First-principles data

r2SCAN+rVV10 with HSE06 band edges gives Au(111) deposited on YAlO3(100) a Schottky barrier height for electrons of 3.95 eV.
HSE06 + spin-orbit coupling gives the Al0.5625Ga0.4375As–In0.375Ga0.625P heterointerface grown on AlAs(001) a ΔE_c (In0.375Ga0.625P relative to Al0.5625Ga0.4375As) of -0.137 eV, a ΔE_v (Al0.5625Ga0.4375As relative to In0.375Ga0.625P) of 0.108 eV, a computed band gap E_g of Al0.5625Ga0.4375As of 1.948 eV and a computed band gap E_g of In0.375Ga0.625P of 1.918 eV.
r2SCAN+rVV10 gives a SnTe(110) (Fm-3m)/ZrS3(001) (P21/m) stack an ideal work of separation of 0.30 J m-2, a shortest interatomic distance across the interface of 3.39 angstrom and an interface dipole Δ of -0.34 eV.
HSE06 + spin-orbit coupling gives the Cd0.5625Mg0.4375Se0.6875Te0.3125–AlSb heterointerface grown on AlSb(110) (remark: this method failed a lab check: barrier for electrons) a ΔE_c (AlSb relative to Cd0.5625Mg0.4375Se0.6875Te0.3125) of 0.896 eV.
r2SCAN+rVV10 gives a ZnSnAs2(100) (I-42d)/BaTe3(001) (P-421m) stack an ideal work of separation of 0.85 J m-2, a shortest interatomic distance across the interface of 2.61 angstrom and an interface dipole Δ of -0.59 eV.
r2SCAN+rVV10 with HSE06 band edges gives ZnO(0001)A (P63mc) on a Sm2O2S(0001) (P-3m1) substrate (remark: 4f levels left out) a ΔE_v (ZnO relative to Sm2O2S) of -0.15 eV and a ΔE_c (ZnO relative to Sm2O2S) of -1.57 eV.
r²SCAN gives the Ge/Si0.25Ge0.75(001) heterojunction with an interfacial Ge or Si atom replaced by Ga (1.59×10¹⁴ per cm²) (remark: the alloy is an ordered stand-in) a site energy w.r.t. the main interface site (substitutional, 1st Ge atomic layer) of 0.01 eV, a site energy when replacing a host atom in the second germanium atomic layer, with the main interface site taken as zero of 0.00 eV and a relative energy E_rel on an interior Ge lattice site (main interface site taken as zero) of -0.03 eV.
r2SCAN+rVV10 with HSE06 band edges predicts that P-3m1 ZrSe2(0001) on F-43m YPtSb(110) has a ΔE_v (ZrSe2 relative to YPtSb) of -0.75 eV and a ΔE_c (ZrSe2 relative to YPtSb) of -0.55 eV.